First-principles data

CdMgSi2Sb4 (I-4)
functional: r²SCAN
hole conductivity effective mass (directional harmonic mean): 0.159 m₀
largest normal-mode wavenumber at the simulation cell's Brillouin-zone center: 336.1 cm⁻¹

MgHgC4N4S4 (I-4)
functional: PBEsol
hole conductivity effective mass (directional harmonic mean): 3.345 m₀
arithmetic mean of the Voigt and Reuss shear moduli: 3.06 GPa
isotropic Young's modulus in the Voigt–Reuss–Hill (VRH) scheme: 7.54 GPa
single-crystal elastic constant C11: 19.81 GPa
single-crystal elastic constant C12: 2.16 GPa

Al3PAs2 (P6_3mc)
functional: r²SCAN
hole conductivity effective mass (directional harmonic mean): 0.357 m₀

ZnSiSe3 (R-3)
functional: HSE06+D3(BJ)
hole conductivity effective mass (directional harmonic mean): 0.529 m₀

CuAu-ordered AlGaN2 (P-4m2), at 8 GPa
functional: r²SCAN
hole conductivity effective mass (directional harmonic mean): 0.567 m₀

B2NP (P-4m2), +2.4% biaxial strain parallel to (001)
functional: PBEsol
remark: doubtful: the gap is so narrow that the bands may be inverted
hole conductivity effective mass (directional harmonic mean): 0.278 m₀

PdCa2H4 (I4/mmm)
functional: TASK
hole conductivity effective mass (directional harmonic mean): 0.656 m₀

CaHgBr2 (R-3m)
functional: r2SCAN+rVV10+SOC
hole conductivity effective mass (directional harmonic mean): 1.771 m₀

Ga2In5As7 (I-4m2)
functional: r2SCAN+D3(BJ)
remark: doubtful: the gap is so narrow that the bands may be inverted
hole conductivity effective mass (directional harmonic mean): 0.051 m₀

CsRbCd2P2 (P4mm)
functional: r²SCAN
hole conductivity effective mass (directional harmonic mean): 0.524 m₀

NbKO2 (R3m)
functional: r²SCAN
hole conductivity effective mass (directional harmonic mean): 0.604 m₀

Mg2AgInS4 (I-42m)
functional: r²SCAN
hole conductivity effective mass (directional harmonic mean): 0.639 m₀

Na4KBr5 (R-3m)
functional: r²SCAN
hole conductivity effective mass (directional harmonic mean): 1.647 m₀

MgBa2S2BrCl (I4mm)
functional: WC
hole conductivity effective mass (directional harmonic mean): 0.803 m₀

MgPbSe2 (P-3m1)
functional: PBEsol
hole conductivity effective mass (directional harmonic mean): 0.240 m₀
arithmetic mean of the Voigt and Reuss shear moduli: 29.49 GPa
isotropic Young's modulus in the Voigt–Reuss–Hill (VRH) scheme: 75.66 GPa
single-crystal elastic constant C11: 89.33 GPa
single-crystal elastic constant C12: 38.23 GPa

Sn2PbSiO8 (C2/m)
functional: r²SCAN
hole conductivity effective mass (directional harmonic mean): 1.617 m₀
arithmetic mean of the Voigt and Reuss shear moduli: 101.0 GPa
isotropic Young's modulus in the Voigt–Reuss–Hill (VRH) scheme: 259.5 GPa
isotropic Poisson ratio (VRH): 0.285
v_L (polycrystal): 6.760 km/s
transverse sound velocity v_t of the polycrystalline aggregate: 3.706 km/s

Ga2AgLiS4 (I-4)
functional: r2SCAN+SOC
remark: doubtful
hole conductivity effective mass (directional harmonic mean): 1.811 m₀

ScAlO3 (P2_1/m)
functional: AM05
remark: doubtful
hole conductivity effective mass (directional harmonic mean): 0.912 m₀

CdCu2SiSeTe3 (Cm)
functional: LDA
hole conductivity effective mass (directional harmonic mean): 0.136 m₀
arithmetic mean of the Voigt and Reuss shear moduli: 25.08 GPa
isotropic Young's modulus in the Voigt–Reuss–Hill (VRH) scheme: 66.37 GPa
isotropic Poisson ratio (VRH): 0.323
v_L (polycrystal): 4.028 km/s

NiSrBa2O4 (C2/c)
functional: PBEsol
remark: doubtful
hole conductivity effective mass (directional harmonic mean): 3.941 m₀

K2SiGeH6 (Pm)
functional: r²SCAN
hole conductivity effective mass (directional harmonic mean): 1.227 m₀

LiLuOS (P4/nmm)
functional: r²SCAN
remark: doubtful
hole conductivity effective mass (directional harmonic mean): 0.733 m₀

InTl3Ba4As4 (Cm)
functional: r²SCAN
hole conductivity effective mass (directional harmonic mean): 0.521 m₀

Zn5Cd2MgSe8 (P3m1)
functional: r²SCAN
remark: doubtful: two programs disagree under PBEsol
hole conductivity effective mass (directional harmonic mean): 0.446 m₀